{"formula": "Fe7PdB4", "sg": "Immm", "case": "short dopant–dopant distance", "xc": "r²SCAN", "N(E) within ~0.4 eV of EF [states/eV per atom]": 0.460, "spin polarization around the Fermi energy [%]": -44.49, "net magnetic moment of the simulation cell (spin only) [μB]": 33.33, "largest single-site spin moment (m_max) [μB]": 2.707, "energy change ΔE on forming the pair from isolated defects [eV]": 0.106}
{"formula": "MoIrCo2", "sg": "P4/mmm", "case": "silver substitutional on iridium (Ag_Ir), substituted fraction x = 1/8", "xc": "GGA-PBEsol", "N(E) within ~0.4 eV of EF [states/eV per atom]": 1.033, "spin polarization around the Fermi energy [%]": 1.79, "net magnetic moment of the simulation cell (spin only) [μB]": 3.971, "largest single-site spin moment (m_max) [μB]": 0.333}